* O interstitial defect near the Al2SiO5–GaN(0001) interface, 3.1 Å into the amorphous Al2SiO5 from interface 2, the N face, (000-1), of GaN against Al2SiO5, bonded to 1 Al + 1 O at charge +1, bonded to 1 Al + 1 Si at charge -2: DFT-HSE06 (remark: one site in one model; the defect moves or rebonds away from this site; this method missed its lab check) effective correlation energy U (charge 0) 1.83 eV
* near-interfacial arsenic vacancy in the Al2O3/In0.5Ga0.5As(110) system, IF 2, lower (110) In0.5Ga0.5As face against Al2O3, depth 9.1 Å in In0.5Ga0.5As, NN: 2 Ga, 2 In: TASK (remark: one site in one model; the defect moves or rebonds away from this site; the same calculation in HSE06 missed its lab check) effective correlation energy U (charge -2) -0.17 eV
* near-interfacial nitrogen vacancy in the Si3N4/GaN(1-100) system, depth in GaN = 0.5 Å relative to interface 2, first-shell neighbours 3×Ga, 1×Si: TASK (remark: one site in one model; includes a wider rearrangement of the stack; not converged with the cell's size; the same calculation in HSE06 missed its lab check) effective correlation energy U (charge +1) 1.89 eV
* single germanium vacancy near the boundary between SiO2 and (110) Si0.75Ge0.25 pseudomorphically strained to silicon, depth in Si0.75Ge0.25 = 6.8 Å relative to interface 1, first-shell neighbours 1×Ge, 3×Si: DFT-r2SCAN (remark: one site in one model; a nearby site is lower; a lower state of another sort isn't counted; not converged with the cell's size; the same calculation in HSE06 missed its lab check) effective correlation energy U (charge +1) 0.14 eV, effective correlation energy U (charge 0) 0.63 eV
* near-interface H interstitial in Al2O3/Si(001), 3.7 Å on the Si side of interface 1, the top Si(001) face under Al2O3, coordinated by 2 Si at charge +1 and by 1 Si at charge -1: HISS (remark: one site in one model; its depth differs with its charge; the same calculation in HSE06 missed its lab check) effective correlation energy U (charge 0) 0.12 eV
* O interstitial defect near the HfO2–GaN(0001) interface, 0.3 Å into the GaN from interface 1, the Ga face, (0001), of GaN against HfO2, bonded to 1 Ga + 1 N at charge 0, bonded to 1 Ga + 2 Hf at charge -2: DFT-r2SCAN (remark: one site in one model; the defect moves or rebonds away from this site; its depth differs with its charge; the same calculation in HSE06 missed its lab check) effective correlation energy U (charge -1) -0.87 eV
* interstitial O at the interfaces of SiO2 with both polar surfaces of 4H-SiC, 4.9 Å deep on the 4H-SiC side of interface 2, C-face 4H-SiC(000-1)/SiO2, 1 C + 2 Si bonds at q = +2, 3 Si bonds at q = -2: HISS (remark: one site in one model; the same calculation in HSE06 missed its lab check) effective correlation energy U (charge +1) 0.81 eV, effective correlation energy U (charge 0) 3.34 eV, effective correlation energy U (charge -1) -1.44 eV
* near-interface V_W in a-HfO2/1L WS2, 3.1 Å into monolayer WS2 from interface 2, site bonded to 6 S: r2SCAN+rVV10 (remark: one site in one model; includes a wider rearrangement of the stack; the carrier is trapped on other atoms nearby; not converged with the cell's size; the same calculation in HSE06 missed its lab check) effective correlation energy U (charge +2) 0.35 eV
* C on Si's site near the interface of Al2O3 on 4H-SiC(0001), 1.0 Å into the 4H-SiC from interface 1, the Si face, (0001), of 4H-SiC against Al2O3, at a site bonded to 3 C + 1 O: HISS (remark: one site in one model; includes a wider rearrangement of the stack; not converged with the cell's size; an unsure charge correction; the same calculation in HSE06 missed its lab check) effective correlation energy U (charge -1) -2.00 eV
* Al vacancy near the Si3N4/Al0.25Ga0.75N interface, polar faces of Al0.25Ga0.75N, 5.8 Å deep in Al0.25Ga0.75N, measured from interface 1 (metal-polar (0001) face of Al0.25Ga0.75N against Si3N4), 4 N neighbours: HISS (remark: one site in one model; the defect moves or rebonds away from this site; the same calculation in HSE06 missed its lab check) effective correlation energy U (charge +3) 1.24 eV, effective correlation energy U (charge +2) -0.40 eV, effective correlation energy U (charge +1) -0.40 eV, effective correlation energy U (charge 0) 0.81 eV
* interstitial O near a-SiO2 on a-InGaZnO4, model 2, d = 5.2 Å from interface 2 into a-InGaZnO4, bonding: 1 O (q = +2), 1 Si + 2 Zn (q = -2): DFT-HSE06 (remark: one site in one model; the defect moves or rebonds away from this site; its depth differs with its charge; this method missed its lab check) effective correlation energy U (charge +1) 0.50 eV, effective correlation energy U (charge 0) 0.61 eV, effective correlation energy U (charge -1) -0.34 eV
* N-on-O substitutional defect near the amorphous Al2O3/amorphous InGaZn4O7 heterointerface, a-InGaZn4O7 side, 6.4 Å from interface 1, local coordination 1 Ga + 1 In + 2 Zn: DFT-HSE06 (remark: one site in one model; a nearby site is lower; a lower state of another sort isn't counted; includes a wider rearrangement of the stack; not converged with the cell's size; this method missed its lab check) effective correlation energy U (charge +4) -0.43 eV
* Al-on-Hf substitutional defect near the amorphous HfO2/amorphous Al2O3 heterointerface, site in the amorphous HfO2 film, 2.2 Å off interface 2, CN = 6 (O): TASK (remark: one site in one model; involves a charge at which the stack's own anions bond to each other; not converged with the cell's size; the same calculation in HSE06 missed its lab check) effective correlation energy U (charge 0) 0.35 eV
* interstitial O near the interface of amorphous SiO2 on monolayer MoS2, 0.2 Å into the monolayer MoS2 from interface 1, bonded to 1 S at charge 0, bonded to 1 S at charge -2: r2SCAN+rVV10 (remark: one site in one model; includes a wider rearrangement of the stack; not converged with the cell's size; a charge may be bound only by the small cell; the same calculation in HSE06 missed its lab check) effective correlation energy U (charge -1) 0.12 eV
* Al vacancy near the interface of Al0.5Ga0.5N strained in-plane to the GaN(0001) lattice, distance 4.1 Å into the Al0.5Ga0.5N from interface 1, Ga-face GaN(0001) against Al0.5Ga0.5N, site coordinated by 4 N: DFT-r2SCAN (remark: one site in one model; the defect moves or rebonds away from this site; not converged with the cell's size; the same calculation in HSE06 missed its lab check) effective correlation energy U (charge +3) 0.92 eV
* an O vacancy near the interface of orthorhombic Hf0.5Zr0.5O2(100) on amorphous Al2O3, 2.9 Å into the amorphous Al2O3 from interface 2, at a site bonded to 3 Al: TASK (remark: one site in one model; a lower structure may be missing; the same calculation in HSE06 missed its lab check) effective correlation energy U (charge +1) -2.00 eV
* an N vacancy near the interface of SiO2 on GaN(1-100), 3.3 Å into the GaN from interface 1, at a site bonded to 4 Ga: DFT-r2SCAN (remark: one site in one model; the same calculation in HSE06 missed its lab check) effective correlation energy U (charge +2) -0.02 eV, effective correlation energy U (charge +1) 2.38 eV, effective correlation energy U (charge 0) 0.13 eV
* Ga-on-Al substitutional defect near the amorphous Al2O3/amorphous InGa3Zn2O8 heterointerface, site in the amorphous Al2O3 film, 0.3 Å off interface 2, CN = 4 (O): HISS (remark: one site in one model; involves a charge at which the stack's own anions bond to each other; the same calculation in HSE06 missed its lab check) effective correlation energy U (charge +1) -0.71 eV
* Ge vacancy near the SiO2/Ge(001) interface, 2.0 Å into the Ge from interface 1, at a site bonded to 4 Ge: HISS (remark: one site in one model; not converged with the cell's size; the same calculation in HSE06 missed its lab check) effective correlation energy U (charge -1) 0.07 eV, effective correlation energy U (charge -2) 0.86 eV, effective correlation energy U (charge -3) 0.31 eV
* N on O's site near the interface of amorphous HfO2 on amorphous SiO2, 1.3 Å into the amorphous HfO2 from interface 1, at a site bonded to 3 Hf: DFT-r2SCAN (remark: one site in one model; a nearby site is lower; a lower state of another sort isn't counted; includes a wider rearrangement of the stack; not converged with the cell's size; an unsure charge correction; the same calculation in HSE06 missed its lab check) effective correlation energy U (charge +4) -0.51 eV, effective correlation energy U (charge +3) -0.18 eV
* Si vacancy near the HfSiO4/Si(001) interface, HfSiO4/Si(001) interface 1 at the upper face of the Si, 1.8 Å deep in Si, site with Si coordination number 4: DFT-HSE06 (remark: one site in one model; a nearby site is lower; a lower state of another sort isn't counted; the defect moves or rebonds away from this site; includes a wider rearrangement of the stack; its rebonding leaves an atom further out short of a bond; not converged with the cell's size; this method missed its lab check) effective correlation energy U (charge 0) 0.23 eV, effective correlation energy U (charge -1) -0.03 eV
* oxygen vacancy near the a-La2O3/a-HfO2 interface, site in the amorphous HfO2 film, 5.2 Å off interface 2, CN = 3 (Hf): TASK (remark: one site in one model; not converged with the cell's size; the same calculation in HSE06 missed its lab check) effective correlation energy U (charge -1) 0.25 eV
* interstitial O in amorphous In-Ga-Zn oxide (In:Ga:Zn = 3:2:1), at a site where it rests at charge 0 as a peroxide ion, with O bonded to In at 2.11 Å, In at 2.34 Å, In at 2.56 Å, and O bonded to In at 2.17 Å, In at 2.26 Å, In at 2.31 Å: DD-PBE0 (remark: a learned potential made the glass; not checked against measurements, and a related check on crystals missed; a single hole may be bound too weakly; one site in one model; a lower form exists; includes a lasting rearrangement of the glass) effective correlation energy U -0.49 eV
* oxygen interstitial (O_i) in amorphous In-Ga oxide with In:Ga = 1:5, site hosting a peroxo group at defect charge 0, one O having Ga neighbors at 1.97 and 2.01 Å, its partner Ga at 1.95 Å and In at 2.23 Å: HISS (remark: a learned potential made the glass; not checked against measurements, and a related check on crystals missed; a single hole may be bound too weakly; one site in one model) effective correlation energy U -1.21 eV
* near-interface Ga vacancy, SiO2 on the polar faces of Al0.25Ga0.75N, 3.9 Å deep in Al0.25Ga0.75N from interface 2, the N-polar (000-1) face of Al0.25Ga0.75N in contact with SiO2, 4-fold N coordinated: DFT-HSE06 (remark: one site in one model; the defect moves or rebonds away from this site; a broken-symmetry spin state; this method missed its lab check) effective correlation energy U (charge +1) -1.07 eV
* nitrogen substituting for oxygen in amorphous gallium zinc oxide with Ga:Zn = 2:1, O site, originally CN = 3 with r(O–Ga) = 1.82, 1.95 Å and r(O–Zn) = 1.98 Å: HSE06 (relaxed in HSE06) (remark: a learned potential made the glass; not checked against measurements, and a related check on crystals missed; one site in one model) effective correlation energy U 0.22 eV
* Si vacancy near the SiO2/Si(001) interface (model 3), 4.9 Å into the Si from interface 1, at a site bonded to 4 Si: DFT-r2SCAN (remark: one site in one model; a nearby site is lower; a lower state of another sort isn't counted; a broken-symmetry spin state; the same calculation in HSE06 missed its lab check) effective correlation energy U (charge +1) 0.28 eV, effective correlation energy U (charge 0) 0.69 eV, effective correlation energy U (charge -1) -0.33 eV
* H_i near the a-Al2O3/a-Si3N4 interface, d = 2.3 Å from interface 2 into a-Si3N4, bonding: 1 N (q = +1), 1 Al + 1 Si (q = -1): TASK (remark: one site in one model; the H stays a proton, with its electrons on the stack's own atoms; its depth differs with its charge; the same calculation in HSE06 missed its lab check) effective correlation energy U (charge 0) -4.12 eV
* Ga vacancy near the interface of Al2O3 on the Ga-terminated surface of GaAs(001), 6.1 Å from interface 1 toward the GaAs bulk, top cation-terminated (001) GaAs/Al2O3 boundary, bonds to 4 As: DFT-HSE06 (remark: one site in one model; the defect moves or rebonds away from this site; not converged with the cell's size; a broken-symmetry spin state; this method missed its lab check) effective correlation energy U (charge 0) -0.62 eV, effective correlation energy U (charge -1) -0.06 eV
* O vacancy near the Al2O3/In-terminated InP(001) interface, 0.7 Å into the amorphous Al2O3 from interface 2, the lower cation-terminated (001) face of InP against Al2O3, at a site bonded to 2 Al + 1 In: TASK (remark: one site in one model; a lower structure may be missing; the same calculation in HSE06 missed its lab check) effective correlation energy U (charge +1) 0.17 eV
* Ge vacancy near the Al2O3/Ge(001) interface, 0.6 Å into the Ge from interface 1, the upper (001) face of Ge against Al2O3, at a site bonded to 2 Ge + 2 O: DFT-HSE06 (remark: one site in one model; includes a wider rearrangement of the stack; the carrier is trapped on other atoms nearby; its rebonding leaves an atom further out short of a bond; not converged with the cell's size; this method missed its lab check) effective correlation energy U (charge -1) 0.35 eV
* N on Si's site near the interface of pseudomorphic Si0.75Ge0.25 on Si(001), 7.2 Å into the Si from interface 1, at a site bonded to 4 Si: HISS (remark: one site in one model; the same calculation in HSE06 missed its lab check) effective correlation energy U (charge 0) 0.71 eV